{"formula": "Al2SiSe", "sg": "I-42d", "case": "absolute temperature 300 K", "xc": "r2SCAN", "50% quantile of the κ_L-weighted phonon frequency distribution for a 100 nm grain size [1/cm]": 85, "90% quantile of the κ_L-weighted phonon frequency distribution for a 100 nm grain size [1/cm]": 153}